DFT results

rVV10 run on LaHCl2 (space group R3m) finished: formation energy per atom = -2.02 eV/atom
HSE06 run on ordered In0.5Ga0.5As0.5Sb0.5(110) slab (space group P4mm, No. 99), 16.1 Å thin film (remark: doubtful: it includes the strain energy of another functional's geometry) finished: surface energy γ = 0.17 J/m2
HSE06 run on SrGe2O5 (space group P-1, No. 2), neutral Ge monovacancy (site 3 of 3), supercell size: 48 atoms (remark: doubtful) finished: calculated largest energy gap near the Fermi level = 2.334 eV
PBEsol run on CaGeO3 perovskite (space group Pnma, No. 62), Sn dopant on a Ca site, 1 out of 8 finished: substitutional energy = 5.29 eV